DFT results

crystal & symmetry & functional & bulk modulus [GPa] \\
\hline
CeB2 & P6/mmm & r2SCAN & 153 \\